{"compound": "zinc zirconium fluoride Zn₂ZrF₈", "space_group": "C2/m, #12", "method": "PET-MAD-S 1.6 (machine-learned potential)", "bulk elastic modulus [GPa]": 70}